(310) Na2SiTe4Zn surface (I-42m, tetragonal) | r2SCAN+rVV10 | specific surface energy: 0.43 J/m²
Ca2ScNbO6 (P21/c), (001) surface | r²SCAN | specific surface energy: 1.30 J/m²